Relaxed structures from a DFT study of interstitial O near the interface of amorphous Al2O3 on amorphous In3GaZn2O8

They can include metastable forms and reference structures, such as a clean host or a free molecule. Learned potentials proposed many of the starting structures, and made any amorphous part.

A periodic cell (Al52Ga10In30O159Zn20), relaxed in r2SCAN:
271
Lattice="11 0 0 0 11 0 0 0 26.1985" pbc="T T T"
O 7.535 9.476 0.242
O 0.33 10.068 0.205
In 8.232 3.521 0.401
In 2.55 3.745 0.642
O 5.537 7.162 0.623
Zn 6.936 0.24 0.811
Zn 3.598 0.337 0.779
O 9.222 5.185 1.004
Ga 5.726 5.273 1.048
O 5.972 3.195 1.149
In 3.462 7.453 1.101
In 9.393 9.11 1.073
O 1.312 7.735 1.156
O 3.849 5.218 1.416
In 0.085 6.033 1.416
Zn 0.04 2.424 1.622
O 9.173 2.239 1.708
O 3.274 9.668 1.732
O 3.292 2.038 1.91
Zn 1.34 9.718 1.952
O 1.039 3.974 2.264
O 5.839 0.109 2.423
O 9.445 7.494 2.401
O 0.861 0.79 2.544
O 8.848 10.525 2.554
Zn 8.457 5.732 2.713
In 5.331 2.122 2.789
O 6.525 5.632 2.751
O 3.929 7.26 3.164
Zn 4.122 5.188 3.42
Ga 10.323 0.094 3.487
Ga 2.33 1.544 3.462
Zn 8.862 2.735 3.532
O 0.572 6.511 3.605
O 0.243 9.443 3.623
In 4.282 9.453 3.566
O 7.159 1.969 3.928
O 9.444 4.508 4.002
Ga 10.199 7.736 4.109
In 7.26 10.695 4.128
O 4.709 3.525 4.197
O 6.154 8.91 4.196
O 3.518 0.357 4.265
In 0.651 4.435 4.306
Zn 2.309 7.122 4.291
O 10.06 1.508 4.582
In 6.416 6.877 4.574
O 2.656 5.29 4.826
O 1.769 2.581 4.879
O 8.547 7.124 4.999
O 2.939 8.721 5.216
Zn 1.18 9.506 5.369
O 8.845 10.162 5.544
In 6.301 2.863 5.625
O 6.855 4.989 5.678
O 6.301 0.472 5.927
O 10.856 8.1 5.888
Zn 4.274 0.503 6.036
In 8.966 4.988 6.051
In 3.139 3.894 6.197
O 0.119 4.848 6.293
O 5.134 6.899 6.257
In 9.204 1.035 6.448
Zn 1.16 1.607 6.511
O 4.492 2.371 6.601
O 8.146 2.934 6.69
In 8.892 8.404 6.821
O 1.147 10.67 6.863
Zn 0.394 6.567 7.058
In 3.888 8.249 7.107
Zn 5.866 5.464 7.316
O 10.603 2.049 7.504
O 9.374 6.428 7.642
O 4.288 10.292 7.594
O 2.126 2.823 7.733
O 1.795 7.754 7.856
O 7.151 8.704 7.918
In 6.44 10.734 7.921
O 4.181 4.702 8.088
Ga 0.949 9.464 8.213
O 8.373 0.504 8.319
In 3.981 2.539 8.714
O 5.98 1.726 8.762
In 7.849 2.77 8.786
O 10.193 9.149 8.793
O 6.865 4.806 8.893
In 0.423 3.016 9.123
Zn 8.664 5.598 9.248
O 4.381 8.023 9.22
O 9.482 3.86 9.694
Zn 2.302 7.473 9.794
In 6.574 8.136 9.848
O 1.846 9.637 9.83
In 3.985 10.076 9.858
In 9.307 0.035 10.102
O 3.349 1.046 10.057
In 4.856 5.151 10.063
O 6.117 10.199 10.132
O 10.881 1.303 10.309
Ga 10.184 8.036 10.344
O 1.937 3.663 10.4
O 8.517 7.207 10.392
Zn 1.526 0.43 10.63
O 0.55 6.871 10.586
Zn 6.024 1.547 10.69
O 4.712 3.194 10.72
O 8.012 1.656 10.775
O 3.228 6.291 11.042
O 6.024 6.496 11.112
O 9.879 9.51 11.506
Ga 3.126 2.665 11.684
In 9.207 2.966 11.823
In 1.461 5.25 11.799
O 3.801 9.553 12.031
Zn 7.864 6.428 12.139
O 1.981 1.29 12.288
In 4.492 7.446 12.301
O 10.849 3.987 12.388
O 5.772 1.139 12.536
O 7.95 4.553 12.573
O 6.283 8.466 12.714
Zn 5.558 10.237 12.835
O 2.927 4.096 12.852
O 4.44 1.584 13.122
O 9.94 1.424 13.298
Ga 9.93 8.985 13.294
O 8.736 7.57 13.494
Ga 0.763 1.438 13.595
In 2.474 9.514 13.65
O 0.64 8.415 13.72
O 0.903 5.679 13.98
O 3.402 7.553 14.011
Al 10.948 4.24 14.112
Ga 5.79 2.216 14.327
O 5.685 4.054 14.273
Al 7.551 4.274 14.272
Zn 3.819 4.584 14.37
O 7.628 2.466 14.508
In 7.156 8.473 14.617
O 1.294 10.975 14.588
O 0.909 2.895 14.714
O 6.289 10.415 14.69
O 9.388 9.935 14.818
Al 0.751 7.106 14.915
O 9.431 4.529 14.979
In 9.076 1.1 15.209
O 7.297 5.767 15.356
O 3.045 9.41 15.73
O 10.211 7.274 15.849
O 4.027 5.793 15.928
Al 3.622 7.658 15.866
O 5.231 1.603 16.014
Al 8.99 5.982 15.952
O 5.603 7.695 15.96
O 1.898 6.899 16.21
Al 6.107 0.064 16.295
O 2.979 3.545 16.297
Al 9.76 8.976 16.309
Al 1.797 10.55 16.281
Al 5.762 5.867 16.382
Al 1.2 2.659 16.469
O 8.076 8.483 16.647
O 10.357 2.077 16.668
Al 2.345 5.212 16.704
O 7.792 0.402 16.792
O 2.023 1.169 16.905
Al 4.495 2.904 17.014
O 0.62 4.318 17.049
O 0.266 9.744 16.953
O 5.715 4.203 17.229
Al 9.757 3.576 17.416
O 5.471 9.858 17.413
O 8.876 5.162 17.519
Al 6.521 8.291 17.502
O 8.012 2.894 17.837
O 3.82 7.773 17.873
O 6.608 6.424 17.971
Al 7.247 4.474 18.116
O 2.564 10.284 18.236
Al 7.878 1.238 18.35
Al 4.058 9.424 18.36
O 4.157 2.077 18.506
O 2.518 5.323 18.458
Al 2.502 1.159 18.743
Al 0.807 9.643 18.691
O 1.396 2.596 18.861
Al 2.68 6.983 18.962
Al 1.08 4.391 19.096
O 6.43 0.631 19.179
O 10.159 3.509 19.204
O 1.298 8.021 19.173
O 6.795 8.572 19.259
O 10.124 9.116 19.292
O 9.294 0.904 19.371
O 0.006 5.774 19.452
O 0.753 0.231 19.583
Al 10.85 1.876 19.57
Al 7.182 6.839 19.698
O 7.473 4.767 19.874
Al 10.632 7.461 19.919
Al 5.036 1.576 19.995
Al 9.403 5.061 19.971
O 8.892 6.834 20.048
O 4.497 9.391 20.152
Al 6.343 10.03 20.297
Al 9.446 10.379 20.277
O 3.309 0.905 20.434
O 3.396 6.811 20.562
O 1.8 4.348 20.919
O 5.897 6.424 20.874
O 5.884 2.867 20.979
O 7.935 10.245 21.081
O 0.392 1.926 21.309
Al 6.105 4.669 21.321
Al 4.794 7.799 21.303
O 5.533 0.397 21.404
Al 0.918 0.213 21.486
Al 3.753 10.5 21.502
O 9.807 4.655 21.647
O 0.117 7.446 21.634
O 2.035 9.841 21.558
Al 2.91 5.527 21.659
O 10.372 10.429 21.758
O 6.132 8.815 21.98
Al 1.34 3.121 22.101
O 4.329 4.6 22.211
Al 6.475 1.708 22.308
Al 1.663 8.176 22.4
Al 0.081 5.774 22.539
O 3.591 8.303 22.59
O 8.138 2.3 22.693
Al 7.52 9.594 22.666
O 7.149 4.87 22.83
O 1.858 6.331 22.825
O 2.731 2.431 23.012
Al 8.781 4.097 22.98
O 0.613 4.071 23.347
O 3.945 10.927 23.311
Al 10.407 10.007 23.449
O 0.987 0.432 23.451
Al 4.11 3.42 23.517
O 8.937 8.908 23.484
O 7 0.098 23.582
O 5.554 2.405 23.692
O 9.788 5.896 23.786
Al 2.62 0.881 23.896
O 0.704 8.818 23.868
O 4.956 6.44 24.084
Al 6.505 5.767 24.237
Al 4.098 7.912 24.216
Al 8.502 1.499 24.264
Al 9.2 7.385 24.429
Al 5.378 10.803 24.358
O 9.796 0.327 24.584
O 9.306 3.364 24.604
O 7.505 7.117 24.849
O 5.34 9.1 24.825
Al 0.031 3.865 24.974
O 3.975 3.396 25.3
O 2.773 8.047 25.349
Al 0.501 0.614 25.37
O 2.32 0.635 25.574
Al 5.652 2.589 25.594
O 6.554 4.607 25.573
Al 0.981 8.41 25.627
O 7.426 1.787 25.659
O 5.157 0.768 25.834
O 10.224 7.77 25.806
Al 6.504 8.215 25.834
O 0.426 2.342 25.86
O 0.992 4.964 25.971

A periodic cell (Al52Ga10In30O159Zn20), relaxed in r2SCAN:
271
Lattice="11 0 0 0 11 0 0 0 26.1985" pbc="T T T"
O 0.341 10.072 0.21
O 7.542 9.472 0.254
In 8.246 3.515 0.399
In 2.557 3.745 0.643
O 5.547 7.161 0.631
Zn 6.938 0.235 0.818
Zn 3.605 0.339 0.779
O 9.236 5.178 1.008
Ga 5.735 5.27 1.05
In 3.471 7.453 1.105
In 9.398 9.107 1.091
O 5.978 3.193 1.156
O 1.321 7.734 1.163
O 3.858 5.216 1.42
In 0.098 6.03 1.428
Zn 0.051 2.424 1.628
O 9.184 2.239 1.717
O 3.281 9.674 1.74
O 3.3 2.038 1.915
Zn 1.346 9.722 1.951
O 1.044 3.98 2.272
O 5.851 0.111 2.435
O 9.456 7.486 2.415
O 0.87 0.793 2.565
O 8.856 10.523 2.574
Zn 8.468 5.723 2.713
In 5.337 2.121 2.797
O 6.536 5.63 2.755
O 3.944 7.262 3.167
Zn 4.133 5.191 3.42
Ga 10.331 0.1 3.505
Ga 2.35 1.54 3.47
Zn 8.875 2.732 3.54
O 0.585 6.514 3.628
O 0.242 9.439 3.615
In 4.305 9.459 3.563
O 7.167 1.966 3.94
O 9.451 4.508 4.016
Ga 10.205 7.734 4.128
O 4.717 3.528 4.208
O 6.176 8.921 4.191
In 7.279 10.701 4.155
O 3.558 0.372 4.277
In 0.658 4.433 4.318
Zn 2.333 7.125 4.31
O 10.047 1.504 4.607
In 6.437 6.891 4.566
O 2.664 5.288 4.827
O 1.784 2.58 4.881
O 8.56 7.134 5.019
O 2.982 8.727 5.226
Zn 1.213 9.499 5.321
In 6.327 2.879 5.627
O 8.858 10.16 5.579
O 6.864 4.994 5.671
O 10.879 8.105 5.905
O 6.35 0.478 5.986
Zn 4.32 0.494 6.052
In 8.968 4.989 6.064
In 3.162 3.884 6.183
O 0.121 4.809 6.319
O 5.177 6.948 6.259
In 9.18 1.035 6.484
Zn 1.198 1.58 6.505
O 4.533 2.37 6.609
O 8.144 2.945 6.745
O 1.187 10.65 6.816
In 8.898 8.41 6.858
Zn 0.409 6.542 7.044
In 3.922 8.276 7.138
Zn 5.872 5.492 7.3
O 10.642 1.984 7.501
O 9.382 6.422 7.643
O 4.3 10.332 7.649
O 2.146 2.821 7.73
O 1.827 7.693 7.83
O 7.177 8.736 7.992
In 6.446 10.755 8.006
O 4.18 4.722 8.05
Ga 0.946 9.387 8.107
O 8.376 0.554 8.396
In 4.022 2.553 8.689
In 7.781 2.787 8.844
O 10.21 9.126 8.751
O 5.952 1.705 8.918
O 6.837 4.835 8.893
In 0.373 3.097 9.043
Zn 8.632 5.626 9.245
O 4.4 8.027 9.234
O 9.447 3.885 9.679
O 1.881 9.64 9.687
Zn 2.322 7.505 9.798
In 6.577 8.178 9.93
In 3.971 10.132 9.929
In 4.837 5.251 10.016
O 3.214 1.159 10.101
In 9.253 0.109 10.21
O 6.101 10.226 10.19
Zn 1.39 0.423 10.321
Ga 10.178 8.061 10.322
O 10.823 1.435 10.353
O 1.828 3.765 10.366
O 8.524 7.212 10.408
O 0.566 6.933 10.611
O 4.678 3.291 10.678
Zn 5.981 1.666 10.93
O 7.963 1.715 10.866
O 3.228 6.314 11.06
O 6.034 6.502 11.151
Ga 3.035 2.779 11.466
O 9.846 9.527 11.497
In 9.25 2.999 11.832
In 1.454 5.331 11.848
O 3.84 9.483 11.996
O 1.72 0.15 12.212
Zn 7.885 6.409 12.153
In 4.519 7.464 12.337
O 10.849 4.056 12.412
O 7.941 4.538 12.58
O 5.354 1.218 12.676
O 2.304 1.458 12.68
O 6.312 8.543 12.691
O 2.908 4.05 12.812
Zn 5.563 10.325 12.793
O 9.956 1.416 13.285
Ga 9.933 8.977 13.289
O 8.741 7.559 13.501
In 2.432 9.55 13.615
Ga 0.73 1.368 13.71
O 0.631 8.393 13.709
O 0.956 5.663 14.036
O 3.372 7.574 14.001
Al 10.959 4.245 14.143
Ga 5.875 2.064 14.198
O 5.663 3.91 14.219
Al 7.516 4.229 14.268
Zn 3.816 4.466 14.363
O 7.679 2.433 14.494
In 7.167 8.513 14.596
O 0.89 2.888 14.744
O 6.356 10.458 14.675
O 1.211 10.947 14.725
O 9.39 9.92 14.821
Al 0.766 7.113 14.933
O 9.434 4.523 14.99
In 9.097 1.076 15.227
O 7.267 5.72 15.338
O 3.065 9.426 15.714
O 10.215 7.259 15.847
Al 3.627 7.67 15.838
O 5.219 1.58 15.921
O 4.032 5.788 15.878
Al 8.968 5.98 15.933
O 5.613 7.701 15.938
O 1.913 6.919 16.232
Al 6.118 0.071 16.287
O 2.991 3.544 16.27
Al 9.772 8.959 16.314
Al 1.815 10.532 16.339
Al 5.751 5.871 16.374
Al 1.205 2.653 16.493
O 8.083 8.463 16.638
O 10.362 2.068 16.695
Al 2.365 5.219 16.686
O 7.799 0.401 16.805
O 2.049 1.174 16.927
Al 4.52 2.882 16.952
O 0.266 9.715 16.991
O 0.632 4.319 17.059
O 5.718 4.197 17.204
Al 9.755 3.583 17.41
O 5.481 9.863 17.403
O 8.869 5.167 17.51
Al 6.523 8.289 17.49
O 8.012 2.895 17.838
O 3.842 7.772 17.869
O 6.599 6.423 17.962
Al 7.243 4.476 18.104
O 2.568 10.273 18.237
Al 7.893 1.24 18.357
O 2.535 5.324 18.445
Al 4.071 9.423 18.354
O 4.195 2.067 18.465
Al 2.527 1.171 18.737
Al 0.809 9.634 18.718
O 1.41 2.601 18.864
Al 2.694 6.983 18.951
Al 1.091 4.398 19.083
O 6.447 0.627 19.182
O 10.162 3.51 19.2
O 1.311 8.016 19.195
O 6.8 8.571 19.251
O 10.131 9.111 19.323
O 9.303 0.907 19.383
O 0.013 5.773 19.457
O 0.761 0.23 19.595
Al 10.862 1.878 19.568
Al 7.187 6.838 19.69
O 7.471 4.77 19.866
Al 10.638 7.456 19.931
Al 5.057 1.582 19.976
Al 9.407 5.058 19.971
O 8.896 6.83 20.049
O 4.505 9.397 20.15
Al 6.353 10.028 20.296
Al 9.454 10.383 20.29
O 3.334 0.919 20.415
O 3.409 6.811 20.555
O 1.811 4.351 20.915
O 5.907 6.429 20.876
O 5.892 2.871 20.973
O 7.941 10.241 21.087
O 0.4 1.931 21.311
Al 6.112 4.674 21.317
Al 4.798 7.803 21.3
O 5.543 0.402 21.403
Al 0.919 0.218 21.496
Al 3.767 10.518 21.494
O 0.12 7.447 21.646
O 2.05 9.855 21.567
O 9.809 4.657 21.651
Al 2.92 5.531 21.654
O 10.375 10.435 21.773
O 6.134 8.818 21.983
Al 1.352 3.126 22.098
O 4.339 4.605 22.213
Al 6.477 1.714 22.303
Al 1.672 8.178 22.403
Al 0.089 5.774 22.545
O 3.596 8.293 22.593
O 8.143 2.294 22.695
Al 7.526 9.589 22.669
O 7.156 4.867 22.831
O 1.867 6.331 22.823
O 2.743 2.431 23.009
Al 8.785 4.085 22.979
O 0.624 4.07 23.349
O 3.955 10.93 23.311
O 0.993 0.439 23.46
Al 4.119 3.423 23.517
O 8.94 8.903 23.491
Al 10.41 10.001 23.459
O 7.011 0.094 23.59
O 5.563 2.406 23.694
O 9.806 5.895 23.8
Al 2.63 0.883 23.898
O 0.713 8.819 23.875
O 4.964 6.435 24.101
Al 6.514 5.762 24.241
Al 4.105 7.907 24.218
Al 8.496 1.481 24.263
Al 9.209 7.382 24.439
Al 5.386 10.8 24.36
O 9.801 0.322 24.591
O 9.312 3.362 24.604
O 5.348 9.097 24.828
O 7.514 7.111 24.857
Al 0.036 3.87 24.974
O 3.983 3.395 25.302
Al 0.508 0.619 25.37
O 2.781 8.049 25.355
O 2.329 0.642 25.577
Al 5.661 2.59 25.598
O 6.564 4.6 25.577
Al 0.988 8.411 25.633
O 7.433 1.784 25.665
O 5.165 0.766 25.837
O 10.23 7.776 25.816
Al 6.512 8.211 25.838
O 0.431 2.346 25.867
O 1.001 4.965 25.976

A periodic cell (Al52Ga10In30O159Zn20), relaxed in r2SCAN:
271
Lattice="11 0 0 0 11 0 0 0 26.1985" pbc="T T T"
O 0.334 10.071 0.202
O 7.547 9.473 0.251
In 8.227 3.509 0.412
O 5.536 7.158 0.62
In 2.554 3.731 0.653
Zn 6.962 0.246 0.813
Zn 3.615 0.333 0.782
O 9.238 5.167 0.98
Ga 5.726 5.267 1.047
In 3.461 7.441 1.092
In 9.405 9.11 1.086
O 5.981 3.186 1.157
O 1.319 7.735 1.151
O 3.854 5.207 1.419
In 0.091 6.032 1.407
Zn 0.046 2.377 1.633
O 9.177 2.214 1.696
O 3.287 9.662 1.724
O 3.306 2.027 1.913
Zn 1.354 9.732 1.938
O 1.05 3.928 2.259
O 5.866 0.095 2.42
O 9.451 7.469 2.381
O 0.877 0.761 2.58
O 8.865 10.525 2.563
O 6.547 5.624 2.736
Zn 8.479 5.699 2.699
In 5.335 2.106 2.798
O 3.96 7.251 3.142
Zn 4.149 5.185 3.427
Ga 10.326 0.066 3.542
Ga 2.357 1.525 3.469
Zn 8.882 2.72 3.519
In 4.326 9.443 3.535
O 0.589 6.48 3.573
O 0.233 9.403 3.577
O 7.173 1.965 3.911
O 9.464 4.493 3.986
Ga 10.216 7.702 4.085
In 7.297 10.696 4.133
O 3.605 0.372 4.237
O 4.736 3.524 4.211
Zn 2.328 7.097 4.249
O 6.184 8.917 4.217
In 0.677 4.402 4.288
In 6.464 6.871 4.545
O 10.074 1.521 4.59
O 2.665 5.272 4.814
O 1.812 2.564 4.884
O 8.578 7.115 4.981
O 2.959 8.71 5.156
Zn 1.206 9.477 5.282
O 8.919 10.169 5.522
In 6.359 2.872 5.617
O 6.917 4.974 5.659
O 10.896 8.062 5.858
Zn 4.387 0.506 5.992
O 6.426 0.508 5.966
In 9.006 4.945 6.054
In 3.183 3.873 6.184
O 5.123 6.811 6.153
O 0.141 4.795 6.266
In 9.245 1.032 6.474
Zn 1.203 1.609 6.526
O 4.562 2.357 6.609
O 8.17 2.927 6.741
O 1.053 10.67 6.728
In 8.949 8.378 6.792
Zn 0.437 6.504 7.024
In 3.892 8.158 7.023
Zn 5.909 5.456 7.285
O 4.4 10.213 7.448
O 10.645 2.05 7.52
O 9.421 6.388 7.635
O 2.172 2.813 7.751
O 1.807 7.688 7.773
O 7.205 8.678 7.846
In 6.546 10.724 7.938
O 4.207 4.697 8.038
Ga 0.921 9.424 8.051
O 8.441 0.54 8.381
In 4.042 2.533 8.705
O 10.201 9.128 8.744
In 7.818 2.758 8.84
O 5.997 1.689 8.91
O 6.863 4.84 8.897
O 4.474 7.899 9.078
In 0.445 2.948 9.163
Zn 8.701 5.558 9.231
O 1.966 9.641 9.516
In 4.064 10.087 9.579
O 9.473 3.804 9.736
Zn 2.248 7.606 9.78
In 6.584 8.071 9.758
O 3.404 1.015 9.991
In 4.774 5.286 9.991
O 6.161 10.111 10.06
In 9.356 0.1 10.184
Ga 10.133 8.062 10.302
O 0.055 1.203 10.363
O 1.848 3.84 10.394
O 8.502 7.171 10.382
O 0.517 6.946 10.598
O 4.63 3.314 10.705
Zn 1.718 0.317 10.778
O 7.985 1.649 10.88
Zn 5.939 1.657 10.897
O 3.174 6.416 11.017
O 6 6.516 11.155
O 9.836 9.494 11.519
Ga 3.008 2.932 11.605
O 3.895 9.522 11.71
In 1.384 5.411 11.836
In 9.183 2.992 11.881
O 2.433 9.679 11.904
Zn 7.832 6.405 12.128
In 4.473 7.449 12.322
O 2.172 1.486 12.363
O 10.82 4.05 12.401
O 7.906 4.551 12.612
O 5.36 1.244 12.681
O 6.167 8.603 12.75
O 2.943 4.307 12.836
Zn 5.607 10.395 12.797
O 10.021 1.439 13.29
Ga 9.842 8.965 13.305
O 8.627 7.572 13.513
Ga 0.846 1.503 13.584
O 0.494 8.393 13.884
In 2.295 9.448 13.897
O 0.838 5.721 14.023
Al 10.908 4.269 14.128
O 3.44 7.661 14.056
Ga 5.884 2.046 14.232
O 5.647 3.889 14.273
Al 7.487 4.233 14.298
Zn 3.822 4.494 14.433
O 7.692 2.43 14.476
In 7.081 8.53 14.63
O 1.256 0.075 14.695
O 0.919 2.96 14.716
O 6.332 10.503 14.709
O 9.347 9.941 14.831
O 9.399 4.534 15.016
Al 0.639 7.076 15.039
In 9.134 1.088 15.206
O 7.224 5.721 15.377
O 4.015 5.811 15.945
Al 3.611 7.669 15.921
O 2.992 9.43 15.87
O 5.223 1.594 15.962
Al 8.91 5.969 15.981
O 10.122 7.267 15.957
O 5.577 7.715 15.993
O 1.879 6.904 16.245
Al 6.131 0.092 16.335
O 2.994 3.561 16.279
Al 9.707 9.004 16.343
Al 5.733 5.885 16.435
Al 1.755 10.615 16.387
Al 1.183 2.689 16.457
O 10.364 2.103 16.668
Al 2.35 5.218 16.732
O 8.016 8.533 16.658
O 7.82 0.419 16.818
O 2.017 1.236 16.97
Al 4.511 2.892 16.983
O 0.216 9.78 17.001
O 0.635 4.328 17.081
O 5.698 4.21 17.253
Al 9.737 3.582 17.436
O 5.446 9.886 17.427
Al 6.487 8.315 17.531
O 8.847 5.162 17.55
O 7.999 2.897 17.851
O 3.808 7.792 17.906
O 6.59 6.44 17.994
Al 7.227 4.469 18.145
O 2.526 10.326 18.281
Al 7.884 1.246 18.375
Al 4.024 9.458 18.371
O 4.173 2.085 18.495
O 2.522 5.336 18.485
Al 0.776 9.666 18.743
Al 2.508 1.212 18.786
O 1.397 2.623 18.953
Al 2.664 6.999 18.99
Al 1.078 4.41 19.125
O 6.428 0.64 19.183
O 10.143 3.521 19.217
O 1.282 8.039 19.192
O 6.778 8.585 19.279
O 10.102 9.127 19.332
O 9.285 0.932 19.411
O 10.994 5.79 19.457
O 0.715 0.245 19.641
Al 10.842 1.9 19.625
Al 7.17 6.853 19.718
O 7.46 4.777 19.895
Al 10.617 7.471 19.941
Al 5.044 1.593 20.001
Al 9.392 5.073 19.984
O 8.879 6.843 20.068
O 4.48 9.414 20.16
Al 6.333 10.043 20.314
Al 9.444 10.405 20.311
O 3.317 0.938 20.449
O 3.381 6.83 20.585
O 5.883 6.436 20.887
O 5.885 2.878 20.988
O 1.781 4.385 20.955
O 7.926 10.255 21.094
Al 6.098 4.68 21.336
Al 4.783 7.817 21.311
O 5.532 0.411 21.409
O 0.367 1.946 21.364
Al 0.896 0.231 21.542
Al 3.745 10.523 21.513
O 2.026 9.865 21.575
O 9.811 4.664 21.654
Al 2.908 5.549 21.691
O 0.117 7.451 21.65
O 10.353 10.44 21.801
O 6.122 8.829 21.985
Al 1.337 3.14 22.126
O 4.326 4.609 22.221
Al 6.48 1.714 22.319
Al 1.661 8.194 22.415
Al 0.086 5.78 22.556
O 3.587 8.324 22.599
O 8.141 2.312 22.697
Al 7.51 9.601 22.676
O 7.148 4.881 22.839
O 1.857 6.354 22.857
O 2.733 2.446 23.022
Al 8.786 4.117 22.993
O 3.948 10.943 23.321
O 0.614 4.09 23.372
O 0.997 0.451 23.475
Al 4.114 3.429 23.527
O 8.915 8.898 23.5
Al 10.377 9.992 23.48
O 6.996 0.105 23.583
O 5.557 2.415 23.697
O 9.773 5.891 23.792
Al 2.632 0.9 23.916
O 0.697 8.831 23.878
O 4.951 6.447 24.081
Al 6.496 5.769 24.247
Al 4.101 7.923 24.22
Al 8.519 1.522 24.268
Al 9.189 7.376 24.445
Al 5.382 10.809 24.365
O 9.794 0.328 24.595
O 9.31 3.361 24.609
O 5.348 9.104 24.83
O 7.499 7.109 24.868
Al 0.031 3.866 24.996
O 3.975 3.393 25.308
O 2.775 8.059 25.347
Al 0.508 0.616 25.368
O 2.328 0.644 25.59
Al 5.656 2.592 25.599
O 6.545 4.598 25.573
Al 0.984 8.413 25.63
O 7.43 1.786 25.657
O 5.164 0.772 25.838
O 10.227 7.771 25.806
Al 6.507 8.219 25.846
O 0.429 2.339 25.868
O 1.004 4.965 25.981
